First-principles data

Compound, Space group, Case, Method, Remark, Result
Cu2TlGaSe4, I-4, -, PBEsol, -, bulk modulus 63 GPa
trigonal C5 Ge1 Si6, P31m, -, rMGGAC, "doubtful: the run may have ended in a false, metastable or unconverged electronic or spin state", calculated smallest direct gap 2.108 eV
rhombohedral Ca2 S1 Se1, R-3m, -, PBEsol, -, volume 23.8 Å³ per atom
Ta2Nb3Ge, R-3m, -, MACE-MPA-0 (machine-learned potential), -, bulk modulus 206 GPa
SrTaP2O8, C2/m, +2% biaxial strain in the (001) plane, HSE06, -, "density of states within about 0.4 eV of the Fermi level 0.167 states/eV per atom; energy relative to the unstrained cell 3.308 meV/atom; mean in-plane stress, positive in tension 1.894 GPa"
tetragonal Mo1 Nb3 Ru2, P4/mmm, -, BLYP+SOC, doubtful: it includes the strain energy of another functional's geometry, energy of formation -0.17 eV per atom
rhombohedral Ge3 S2 Se3 Sn2, R3m, -, r2SCAN, doubtful, lattice constant c 54.56 Å; longest distance from Sn to its first shell of neighbours 3.396 Å
orthorhombic Ag2 Ca1 Si4 Sr1 Zn2, C222, -, PBEsol, -, lowest optical phonon at the zone centre (negative if imaginary) 78.23 cm⁻¹
Mg3ZnO4, Pmmm, at 12 GPa, HSE06, -, calculated smallest direct gap 5.895 eV
rhombohedral Ba2 O9 Sr1 W2, R-3m, +1.12% shear deformation between [1-100] and [0001], PBEsol, -, mean electronic relative permittivity 4.937; long-wavelength refractive index (mean over directions) 2.222
Al2B3P4Sb, R3m, on the lattice of Al2B3P4As, PBEsol, without LO-TO splitting, top optical phonon 791 cm⁻¹
tetragonal Cu1 V2 Zn1, P4mm, cell parameters taken from V2AuCu, r2SCAN, -, resistivity from phonons at 300 K (in the basal plane) 34.19 μΩ cm; resistivity from phonons at 300 K (along c) 127.5 μΩ cm; electron-phonon coupling constant λ 1.043; electrons' mean free path at 300 K 1.983 nm
rhombohedral C1 Si9, R3m, -, r2SCAN, -, density of states within about 0.2 eV of the Fermi level 0.031 states/eV per atom
tetragonal Cu1 Pd2 Sn1, I4/mmm, "biaxial ε∥ = -3%, (010) plane", HSE06, -, "density of states within about 0.2 eV of the Fermi level 0.268 states/eV per atom; mean Fermi velocity 11.18 10⁵ m/s; mean in-plane stress, positive in tension -2.464 GPa"
tetragonal Ag1 La3, P4/mmm, cell parameters taken from La3Cu, HSE06, -, calculated band gap 0.00 eV
tetragonal Ge1 La1 P1 Ru2, I4mm, "biaxial ε∥ = +2%, (001) plane", r2SCAN, -, lattice constant a 4.261 Å; lattice constant c 10.07 Å; density 8.079 g/cm³; mean distance to the nearest neighbour 2.553 Å; shortest distance from Ge to its first shell of neighbours 2.472 Å; longest distance from Ge to its first shell of neighbours 2.775 Å